Computed values

amorphous In-Ga-Zn oxide (In:Ga:Zn = 1:4:1), H atom (neighbours Ga at 1.60 Å (which has 3 O), Ga at 2.07 Å (3 O); nearest O at 2.62 and 2.81 Å) at an O vacancy holding one H (charge 0; as H on metal; the missing O was bonded to 2 Ga and 1 Zn; nearest metals Ga at 1.8 Å, Ga at 1.9 Å, Zn at 2.1 Å, Zn at 3.5 Å and In at 3.7 Å); HSE06 on r2SCAN geometries (remark: a learned potential made the glass; it may ionize in a larger cell; this form is never the stable one in HSE06); net s spin on the atom (in its PAW sphere): -0.006 electrons
cluster of 6 manganese atoms on an octahedrally coordinated (1T) HfS2 monolayer, best structure from the search, no reaction with the substrate; HSE06+D3(BJ)//r2SCAN+rVV10 (remark: the same calculation in r2SCAN+rVV10 missed its lab check; the program warned about an electronic state); binding energy per atom against isolated adatoms (positive if bound): -0.05 eV
amorphous In-Ga mixed oxide with a molar In-to-Ga ratio of 1:5, Ga atom (bonded to 4 O; 3.91 Å from the defect) (the lower in coupling of 2 such) at an O vacancy (charge +2; the missing O was bonded to 3 Ga; nearest metals Ga at 1.9 Å, Ga at 1.9 Å, Ga at 2.0 Å, Ga at 3.5 Å and Ga at 3.6 Å); HSE06 on r2SCAN geometries (remark: such values missed their lab check; a learned potential made the glass); quadrupole coupling C_Q of ⁷¹Ga: -16.6 MHz
alpha-Al2O3 [R-3c], C on O's site next to Zn on Al's site, charge 0, spin 1/2, about C1 symmetry, nucleus: O with 4 Al at 1.83 to 1.98 Å, 2.5 Å from the atom with the most spin; r2SCAN on HSE06 geometries (remark: this charge is never the stable one; in a test radical the isotropic part was over 25% off the all-electron value); isotropic ¹⁷O hyperfine coupling a: -25.2 MHz; axial ¹⁷O hyperfine coupling b (A∥ = a + 2b): -9.70 MHz
reaction of the HF2⁻ anion with Ge(OH)F2–SiH3 (model compound for SiGe) that cleaves the Ge–Si linkage in water, extra explicit waters: 3, etchant: 1 M, mechanism: associative; LC-ωPBE-D3(BJ)/SMD//B3LYP-D4 (remark: this method missed its lab check); Gibbs energy of the reactant complex relative to the separated reactants (25 °C): 25.4 kJ/mol; Gibbs energy of the first intermediate relative to the separated reactants (adduct, 25 °C): 4.8 kJ/mol; Gibbs energy of the second intermediate relative to the separated reactants (adduct, 25 °C): 46.9 kJ/mol; Gibbs energy of the third transition state relative to the separated reactants (Ge-Si breaks and H transfer, 25 °C): 160.9 kJ/mol; Gibbs energy of the product complex relative to the separated reactants (25 °C): -20.7 kJ/mol
bare Ge(100), with buckled dimers (p(2×2)), one impact of a neutral 50 eV Ar atom, incident along the normal, on a line that passes 0.78 Å from Ge 3.0 Å below the top and 1.28 Å from Ge 4.4 Å below the top, slab at 0 K; RPBE on r2SCAN geometries (remark: not checked against measurements; not converged with the k-mesh; one trajectory, not a mean); lasting energy change (of the relaxed slab and whatever left it, at rest, over the untouched slab and the free projectile): 8.89 eV
wurtzite AlN [P63mc], Hf on Al's site next to Ti on Al's site, charge +1, spin 1/2, about Cs symmetry, nucleus: Al with 4 N at 1.87 to 1.90 Å, 3.17 Å from the atom with the most spin, mean of 2 alike; HSE06 (remark: the isotropic part lacks core polarization); isotropic ²⁷Al hyperfine coupling a: 9.24 MHz; axial ²⁷Al hyperfine coupling b (A∥ = a + 2b): 0.91 MHz
reaction [Ti(H2O)6]³⁺ + NH2OH ⇌ [Ti(NH2OH)(H2O)5]³⁺ + H2O in aqueous solution, ligand, in any protonation state: hydroxylamine; PBE0-D3(BJ)/SMD//B3LYP-D4 with 12 explicit outer waters (remark: the same calculation in ωB97M-V/SMD missed its lab check; the method's mean absolute error on like measurements is 3.3 log units); log10 of the binding constant at 25 °C: 4.2
OH on acac-precovered Mo(110) (2.3 acac/nm²), 1.75 nm² cell, acac: acetylacetonate; optB88-vdW//rev-vdW-DF2 (remark: the same calculation in rev-vdW-DF2 missed its lab check on clean surfaces; the layer rearranges into a lower form than its reference); formation energy (against H2O(g) and H2(g)): -1.28 eV
amorphous In-Ga-Zn-O (In:Ga:Zn = 2:1:2), O atom (bonded to 2 In, 1 Ga and 1 Zn; 3.07 Å from the defect) at interstitial H (charge -1; as a hydroxyl; nearest metals In at 2.7 Å, Zn at 2.7 Å, Zn at 2.7 Å, Ga at 2.9 Å and Zn at 3.0 Å); HSE06 on r2SCAN geometries (remark: such values missed their lab check; a learned potential made the glass; metals trap two of the electrons, and in HSE06 such forms are almost never as stable as charge +1; includes a lasting rearrangement of the glass; the sign means little, as η is near 1); quadrupole coupling C_Q of ¹⁷O: -3.48 MHz
Ge3N4 [P63/m], β-Si3N4-type structure, in tension along [2-1-10], other stresses relaxed; r²SCAN; transverse strain (along [0001], at 15% tensile strain): -1.1 %; transverse strain (along [0001], at 17.5% tensile strain): -1.2 %; transverse strain (along [0001], at 18.8% tensile strain): -1.2 %; transverse strain (along [0001], at 19.4% tensile strain): -1.1 %
pristine Ir(111), ordered monolayer of the carboxylic acid C12H24O2 (R-COOH → RCOO* + ½ H2, R = undecyl), surface density 3.93 molecules per nm², 1 in each cell; BEEF-vdW on rev-vdW-DF2 geometries (remark: this kind of calculation missed its lab check; such changes were mostly too negative); change in work function on coating: -1.73 eV
breaking of the Si-O bond in a cluster model of SiO2, Si(OH)F2-OSiH3, on reaction with HF in the aqueous phase, extra explicit waters: 4, etchant: 1 M, mechanism: associative; PBE0-D3(BJ)/SMD//B3LYP-D4 (remark: this method missed its lab check; the change with temperature is unreliable); log10 of the Eyring rate per bond in s⁻¹ (80 °C, 1 mol/L of etchant): 5.1
IrSi [Pnma], Cl trapped at a vacancy of Si, Cl next to 6 Ir and 2 Si, including the vacancy's formation, Cl taken from HCl with release of H2, removed Si referred to the pure element; PBEsol on rescaled r2SCAN geometries (remark: not checked against measurements); solution energy (without zero-point energy): 4.69 eV; solution energy (with zero-point energy from r2SCAN): 4.68 eV
gaseous SiF(OMe)3, name: fluorotrimethoxysilane; G0W0@ωB97X-D3(BJ)//ωB97X-D3(BJ) (remark: not checked against measurements); binding energy of occupied level 12 (counted from the highest, with levels of like energy grouped): 22.7 eV; binding energy of occupied level 13 (counted from the highest, with levels of like energy grouped): 23.2 eV; binding energy of occupied level 14 (counted from the highest, with levels of like energy grouped): 31.4 eV; binding energy of occupied level 15 (counted from the highest, with levels of like energy grouped): 32.1 eV; binding energy of occupied level 16 (counted from the highest, with levels of like energy grouped): 37.0 eV
(111) face of copper, initially clean, with 9.1 Cl per nm² added, one impact of a neutral 15 eV Ar atom, incident along the normal, aimed at a point 0.1 Å from the highest atom, which is Cl, on a line that passes 0.11 Å from Cl 1.6 Å above the top and 1.10 Å from Cu 0.4 Å below the top, slab at 0 K; r2SCAN molecular dynamics (remark: the adsorbed layer starts crowded, so much of this may come from its strain's release; one trajectory, not a mean); kinetic energy of the atoms that stay (at the run's end, after 543 fs): 3.10 eV; gain in potential energy (at the run's end, after 543 fs): 3.46 eV; energy carried off by the damping that stands for the surrounding solid (at the run's end, after 543 fs): 7.65 eV
c-diindium trioxide, Sn_In–Mg_In pair, charge +1, spin 1/2, on the In site with 6 O at a mean 2.18 Å and the In site with 6 O at a mean 2.19 Å, about C1 symmetry, nucleus: Mg with 6 O at 2.09 to 2.24 Å, part of the defect, 2.09 Å from the atom with the most spin; DD-PBE0 on HSE06 geometries; quadrupole coupling eQVzz/h of ²⁵Mg: 5.28 MHz; net spin on the atom (in its Voronoi cell): -0.008 electrons
the aqueous cleavage of the Si-O bond of Si(OSiH3)2(OH)-OH (a cluster model of SiO2) by H2PO4⁻, 3 further explicit waters, etchant at 1 mol/L, associative path; ωB97M-V/SMD//B3LYP-D4 (remark: this method missed its lab check); electronic energy of the reactant complex relative to the separated reactants: -51.5 kJ/mol; electronic energy of the first transition state relative to the separated reactants (Si-O forms): -41.2 kJ/mol; electronic energy of the first intermediate relative to the separated reactants (adduct): -43.3 kJ/mol; electronic energy of the second transition state relative to the separated reactants (H transfer): -16.1 kJ/mol; electronic energy of the second intermediate relative to the separated reactants (adduct): -30.1 kJ/mol; electronic energy of the third transition state relative to the separated reactants (Si-O breaks): -27.1 kJ/mol
aqueous-phase Si–O bond scission in the SiO2 cluster model Si(OSiH3)(OH)F-OSiH3 by HF in the presence of HCl, extra explicit H2O: 3, etchant: 1 mol/L, preassociated, mechanism: associative; ωB97M-V/SMD//B3LYP-D4 (remark: this method missed its lab check); Gibbs energy barrier at 25 °C (largest rise from the reactants or any minimum reached first): 46.9 kJ/mol; log10 of the Eyring rate per bond in s⁻¹ (25 °C, 1 mol/L of preassociated etchant): 4.6
cubic yttrium sesquioxide, Hf_Y–Ca_Y pair, charge +1, spin 1/2, on the Y site with 6 O at a mean 2.28 Å and the Y site with 6 O at a mean 2.28 Å, about C1 symmetry, nucleus: O with 3 Y at 2.24 to 2.29 Å and 1 Ca at 2.35 Å, 2.95 Å from the atom with the most spin; HSE06; net p spin on the atom (in its PAW sphere): 0.023 electrons
α-cristobalite SiO2(101) with 4.9 single silanols per nm², gain peak (mostly the O-H stretch of weakly hydrogen-bonded OH bonded to Si; the higher in wavenumber of 2 such) in the infrared difference spectrum (after less before, reacting groups only, field normal to the surface, 20 cm-1 line width) of the step O-SiMe3* + AlCl3 → O-AlCl2* + SiMe3Cl (earlier: SiMe3(NMe2) binds at O-H and loses NMe2 as HNMe2), 1.6 nm² cell; r2SCAN+rVV10 (remark: not checked against measurements; the product may have lower forms); infrared intensity gained (per cell, as that of one line of the same height): 14 km/mol
polar orthorhombic (Pca21) HfO2 with La on 3.12% of the cation sites, Y on 3.12% of the cation sites and compensating vacancies on 1.56% of the O sites, stress-free, one quasi-random Hf30LaYO63 cell, single domain, axis 1 the long one and 3 along the polarization as counted from fluorite; PBEsol (remark: not checked against measurements); piezoelectric constant d33: -2.4 pm/V; piezoelectric constant d31: -2.1 pm/V; piezoelectric constant d32: -2.5 pm/V; piezoelectric constant d15: -2.5 pm/V; piezoelectric constant d24: 7.1 pm/V; piezoelectric constant d33,f of a clamped film (along c): -3.87 pm/V
monoclinic HfO2(001) sandwiched between TaC(001) electrodes, O atom (bonded to 3 Hf at 2.11 to 2.25 Å and 1 Ta at 2.23 Å; 3.8 Å from the defect's centre; 2.2 Å into the monoclinic HfO2(001) from the electrode's outer plane) at an O vacancy (2.1 Å into the monoclinic HfO2(001) from the electrode's outer plane) in a stack; PBEsol ΔSCF on r2SCAN geometries (remark: atoms' shifts narrowly missed their lab check; one small model of the interface; the stack has a lower, rebuilt form; atoms move off their sites; the oxide's binding energies are probably too high); core-level O 1s binding energy (from the Fermi level, calibrated to one measured line): 531.35 eV
a bilayer of H-MoSeTe (Te-Mo-Se from the bottom) on H-MoSeTe (Se-Mo-Te from the bottom) midway between AbA BaB and AbA CbC stacking, sites lettered from the bottom, anions in capitals; optB86b-vdW (remark: not checked against measurements; sensitive to the choice of valence shells); energy relative to AbA BaB stacking: 40.88 meV per unit cell; interlayer spacing between the facing atomic planes: 3.707 Å